First-principles data

Formula & Symmetry & Case & Method & Work function Φ [eV] \\
\hline
NbHfS4 & P2/m, no. 10 & two-dimensional crystal, 1 layer & RPBE & 5.37 \\